Compound & Symmetry & Case & Functional & Remark & Emission width at 300 K (electron capture at charge +1) [eV] \\
\hline
Zn$_{3}$In$_{2}$Se$_{6}$ & R3 & Se on the Zn site & r²SCAN+rVV10 with HSE06 band edges & further charges may be stable & 0.40 \\